First-principles data

Crystal, Space group, Case, Functional, Result, experiment
AuSbSe, "Pca21, no. 29", -, r2SCAN+D4, magnetic moment 0.00 μB/atom, -
FeIr, "P-6m2, no. 187", -, r2SCAN+DMFT at 600 K with a fixed double counting, resistivity's change with a tenth of the assumed scattering rate 39 %; paramagnet's electronic thermal conductivity at 600 K by DMFT 41.1 W/(m K), -
Hf2Te, "P63/mmc, no. 194", -, optB86b-vdW, formation energy -0.43 eV/atom, -
Co5Ga6(011) slab, "Immm, no. 71", -, r2SCAN, work function 4.15 eV, -
cubic CdF2, -, -, HSE06, theoretical band gap 5.25 eV, band gap 8.0 eV (cubic fluorite)
MnPd4Au3(112) slab, "I4/mmm, no. 139", -, r2SCAN, work function 4.81 eV, -
Bi6NpO12, "R-3, no. 148", -, r2SCAN, formation energy -1.69 eV/atom, -
MoAlSi, "I4mm, no. 107", -, r2SCAN, volume 14.3 Å³/atom, -
IrVO5, "Pnma, no. 62", -, r2SCAN+U, bulk modulus 101 GPa, -
GaGeO2, "R3m, no. 160", -, r2SCAN, shear modulus 47 GPa; Young's modulus 110 GPa, -
ScTi3N4, "Pm-3m, no. 221", -, r2SCAN, bulk modulus 273 GPa, -
MgAl2O4 spinel, Fd-3m, "temperature: 300, grain: 20, mass of: Al, mass: 69.7", "Boltzmann equation in r2SCAN, with Al's mass set to 69.7", "mean lattice thermal conductivity in grains of 20 nm at 300 K by the Boltzmann equation in r2SCAN, with one element's mass changed 6.40 W/(m K)", -